Calculated properties

Cr₈Ni₃Al (001) surface in C2/m by r²SCAN -> surface energy 2.11 J/m2
Sc₃V₁₁C₁₂ in Cm by r²SCAN -> volume 11.1 Å³/atom
LiCoC₄O₄ in P4̄3m by r²SCAN+rVV10 -> density 1.75 g/cm³, energy above competing phases 380 meV/atom, cohesive energy 5.72 eV/atom
TiPt₁₂In₃ in P4/mmm by r²SCAN -> magnetic moment 0.00 μB/atom
Li₃Ti₃Ta₅Ir₈Si₈ in R3m by r²SCAN -> magnetic moment 0.00 μB/atom
GeNb₂Mo₂S₈ in Cmce by r²SCAN -> shear modulus 46 GPa, Young's modulus 111 GPa
MgGa₂SiN₄ in Pmn2₁ by r²SCAN+rVV10 -> bulk modulus 196 GPa
GaAl3Te6 in P1 by HSE06 -> calculated band gap 1.67 eV